According to r2SCAN, OsO2 in P42/mnm has an a of 4.467 Å and a c-axis lattice parameter of 3.192 Å. When it is measured, a = 4.51, c = 3.19 Å (tetragonal).